Calculated properties

optB88-vdW//rev-vdW-DF2 run on Ru(Me-amd)(CO) adsorbed on Ru(0001) precovered with 9.8 O per nm², 1.02 nm² cell, Me-amd: N,N'-dimethylacetamidinate (remark: the same calculation in rev-vdW-DF2 missed its lab check on clean surfaces; it binds differently on the clean surface) finished: change in adsorption energy from the clean surface (positive if weaker) = 1.32 eV